compound & system & theory & remark & double acceptor level (1−/2−) above E$_v$ [eV] & double acceptor level (1−/2−) below E$_c$ [eV] \\
\hline
sapphire (Al$_2$O$_3$) & C$_{Al}$, total magnetic moment 0 μB for q = -1 and 1 μB for q = -2, metastable configuration at q = -1 & r²SCAN & it has rearranged away from the named sites; one charge is never the lowest (negative U); this method missed its lab check & 4.61 & 2.54 \\